First-principles data

formula & space group & case & theory & remark & highest Γ-point phonon frequency [1/cm] & expt. \\
\hline
SrCdSi & P63/mmc & - & r²SCAN & without LO-TO splitting & 275 & - \\
potassium hydride (KH) & Pm$\bar{3}$m & using the RbH cell parameters & HSE & without LO-TO splitting & 204 & - \\
BiYK$_2$Te$_4$ & P2/m & - & GGA-PBEsol & without LO-TO splitting & 165 & - \\
ordered Sc$_{0.5}$Al$_{0.5}$N & P4/nmm & 3 GPa & SOGGA & without LO-TO splitting & 779 & - \\
Ta$_2$Nb & Fd$\bar{3}$m & - & GGA-PBEsol & without LO-TO splitting & 274 & - \\
antiperovskite ZnNi$_3$C & - & +1.6% equibiaxial strain in (001) & r²SCAN & without LO-TO splitting & 652 & - \\
TaHfMoP3 & R3 & - & GGA-PBEsol & without LO-TO splitting & 392 & - \\
Hf$_3$CN$_2$ & Immm & using the Hf$_3$BN$_2$ cell parameters & GGA-PBEsol & without LO-TO splitting & 590 & - \\
NiCo$_3$Rh$_2$Ti$_2$ & Fmmm & under uniaxial strain of +2.4% in the [001] direction, other dimensions fixed & PET-MAD-S 1.6 (machine-learned potential) & without LO-TO splitting & 279 & - \\
PbPdLa & P6$_3$mc & - & GGA-PBEsol & without LO-TO splitting & 150 & - \\
MgTi2W & P4/mmm & - & GGA-PBEsol & without LO-TO splitting & 290 & - \\
BeO & P42/mnm & - & SOGGA & without LO-TO splitting & 965 & BeO (bromellite, P63mc): highest zone-centre phonon = 1097 cm⁻¹ (Raman) \\